First-principles data

Within GGA-PBEsol, an atomically thin sheet of antimony telluride is found to have an electron affinity of 4.29 eV.
An atomically thin sheet of GeSSe was studied in r2SCAN meta-GGA (remark: doubtful), where its electron affinity equals 5.93 eV.
An atomically thin sheet of Hf3Se5S (+2.4% in-plane biaxial strain) was studied in TPSS, where its electron affinity equals 4.90 eV.
An atomically thin sheet of Sn2ZrPtS4Se4 was studied in GGA-PBEsol, where its electron affinity equals 5.29 eV.
Within rev-vdW-DF2, an atomically thin sheet of ordered GeSe0.5Te0.5 (in-plane uniaxial ε = +1%, ⊥ shortest lattice translation) is found to have an electron affinity of 3.91 eV.
An atomically thin sheet of ordered InSe0.5S0.5 (+2.4% in-plane biaxial strain) was studied in MS2 (remark: doubtful), where its electron affinity equals 4.60 eV.
Within PBE+D3(BJ), an atomically thin sheet of magnesium chloride is found to have an electron affinity of 2.14 eV.
An atomically thin sheet of SnPtSe4 (+0.5% in-plane biaxial strain) was studied in r2SCAN meta-GGA, where its electron affinity equals 4.75 eV.
Within rSCAN, a sheet of ZrSSe (on the lattice of PtSSe) is found to have an electron affinity of 5.31 eV.
An atomically thin sheet of Hf2ZrS4Se2 was studied in GGA-PBE, where its electron affinity equals 5.10 eV.
Within HSE06 hybrid DFT, an atomically thin sheet of AlBCO (remark: doubtful) is found to have an electron affinity of 2.76 eV.
A sheet of BiSbSe3 (+2% uniaxial strain along a shortest lattice vector, other dimensions held) was studied in HSE06@PBE (remark: doubtful), where its electron affinity equals 5.03 eV.
Within PW91, an atomically thin sheet of CuAlI4 (-0.5% in-plane biaxial strain) is found to have an electron affinity of 4.27 eV.
An atomically thin sheet of BiPSeTe2 was studied in HSE03 (remark: doubtful), where its electron affinity equals 4.44 eV.
An atomically thin sheet of ordered InSe0.75S0.25 (+0.8% in-plane biaxial strain) was studied in GGA-PBEsol (remark: doubtful), where its electron affinity equals 4.56 eV.
A sheet of ZrSn2S6 (-0.5% biaxial strain in its plane) was studied in GGA-PBE, where its electron affinity equals 5.71 eV.